ZrSi2 (Fddd), Ge substituting for Si, 1 in 24 by PET-OMat-S (machine-learned potential) → substitutional energy 0.03 eV
GaP (R-3m), Si substituting for P, under +0.75% of biaxial strain in the (0001) plane, 1 in 14 by PET-MAD-S 1.6+D3(BJ) (machine-learned potential) → substitutional energy 0.81 eV
CaNi₄PbSi₂ (P6̄m2), Pt substitutional on Ni (7-fold site), sublattice concentration 1/16 by PET-OMat-S (machine-learned potential) → substitutional energy -0.52 eV
ordered Sn₀.₂Si₀.₈C (Cm), P substitutional on C (site 3 of 5), sublattice concentration 1/15 by r²SCAN+rVV10 → substitutional energy 2.46 eV
MgRuSn₄ (I4/mcm), Ag substitutional on Mg, sublattice concentration 1/4 by PBE → substitutional energy 0.55 eV
TaNbVN₃ (R3), Mo substitutional on Ta, sublattice concentration 1/4 by PET-OMat-S (machine-learned potential) → substitutional energy 1.38 eV
Al₃P₂As (P3m1), Se substitutional on P (site 4 of 4), sublattice concentration 1/16 by LAK (remark: doubtful: it includes the strain energy of another functional's geometry) → substitutional energy 1.29 eV
wurtzite HgS, In substitutional on Hg, sublattice concentration 1/18 by PBE+D3 (remark: doubtful: it includes the strain energy of another functional's geometry) → substitutional energy -0.35 eV
PbSiC2 (P3m1), Al substituting for Si (site 3 of 3), 1 in 12 by PBEsol → substitutional energy 0.04 eV
TiSn₃S₈ (R3̄m), P substitutional on S (next to 2 Sn and 1 Ti), sublattice concentration 1/16 by LDA (remark: doubtful: it includes the strain energy of another functional's geometry) → substitutional energy 2.26 eV
NaAgSc2Te2Se2 (P4/mmm), Zn substituting for Ag, 1 in 4 by PET-OMat-S (machine-learned potential) → substitutional energy -0.43 eV
Nb₂TiC₃ (C2/m), Cl substitutional on C (site 1 of 2), sublattice concentration 1/15 by PET-OMat-S (machine-learned potential) → substitutional energy 1.26 eV
CuCo2S4 (I41/amd), Bi substituting for Cu, 1 in 4 by PBE (remark: doubtful: it includes the strain energy of another functional's geometry) → substitutional energy 1.63 eV
TaC (P6₃mc), Ga substitutional on Ta (site 2 of 2), sublattice concentration 1/16 by PET-MAD-S 1.6 (machine-learned potential) → substitutional energy 1.84 eV
InGa₅As₆ (P3m1), Zn substitutional on Ga (site 2 of 5), sublattice concentration 1/20 by r²SCAN+D3(BJ)-ATM → substitutional energy 0.62 eV
MgZn₃S₂Se₂ (P3m1), Cd substitutional on Zn (next to 4 Se), sublattice concentration 1/12 by PBEsol → substitutional energy 0.41 eV
Ir₃In (Pm3̄m), Zn substitutional on In, sublattice concentration 1/8 by BLYP (remark: doubtful: it includes the strain energy of another functional's geometry) → substitutional energy -0.69 eV
Se (P3₁21), substitutional Cl, -2.25% biaxial strain in the (0001) plane, 1/27 doping by LDA → substitutional energy 0.15 eV
ordered W₀.₅Mo₀.₅ (Pmm2), Zr substitutional on W (site 3 of 4), sublattice concentration 1/16 by r²SCAN+SOC (remark: doubtful: it includes the strain energy of another functional's geometry) → substitutional energy -0.12 eV
VW3Ge2Si6 (C2/m), Ga substituting for Si (next to 1 Ge, 4 Si, 3 V and 2 W), 1 in 18 by PBEsol → substitutional energy 0.66 eV
MoN (P63/mmc), C substituting for N, 1 in 16 by r²SCAN → substitutional energy 0.34 eV
NaSrAs (P6̄2m), Se substitutional on As (next to 6 Na and 3 Sr), sublattice concentration 1/9 by PBEsol → substitutional energy -0.35 eV
Li₂NbOsO₆ (R3̄), Bi substitutional on Nb, sublattice concentration 1/4 by SevenNet-0 (machine-learned potential) → substitutional energy 5.21 eV
ordered Si₀.₁₂₅Ge₀.₈₇₅ (P3m1), Al substitutional on Ge (site 5 of 7), sublattice concentration 1/28 by PBE (remark: doubtful: it includes the strain energy of another functional's geometry) → substitutional energy 0.16 eV
MgZn₂Te₃ (Imm2), In substitutional on Zn, sublattice concentration 1/10 by PBEsol (remark: doubtful) → substitutional energy 1.08 eV
Al5BN4P2 (P3m1), As substituting for P (3-fold site), 1 in 8 by PBE+D3 (remark: doubtful: it includes the strain energy of another functional's geometry) → substitutional energy 0.80 eV
Ge3N4 (I-43d), Hf substituting for Ge, 1 in 12 by PBEsol → substitutional energy -2.80 eV
pseudocubic CdIn₂Se₄, Cl substitutional on Se, sublattice concentration 1/16 by r²SCAN → substitutional energy 0.47 eV
hexagonal Ag2O (P-3m1), Cd substituting for Ag, 1 in 18 by PBEsol → substitutional energy -1.40 eV
FeSb3 (Im-3), Bi substituting for Sb, 1 in 24 by PBE → substitutional energy 0.37 eV
ZnS (P3m1), As substituting for S, 1 in 18 by SevenNet-0 (machine-learned potential) → substitutional energy 1.96 eV
IrCo3GeSi3 (R3), Cu substituting for Ir, 1 in 4 by SevenNet-l3i5 (machine-learned potential) → substitutional energy 1.33 eV